According to DD-PBE0 on HSE06 geometries, a titanium substitutional on silicon adjacent to antisite silicon on the nitrogen sublattice (TiSi–SiN) in beta-silicon nitride (defect charge +2, S = 3/2, N position (3 × Si, d_avg = 1.74 Å), ~Cs point symmetry) (remark: the ground state is unsure) has a net spin on all the N atoms of 0.35 electrons, a net spin on all the Si atoms of 0.49 electrons and a net spin on all the Ti atoms of 2.16 electrons.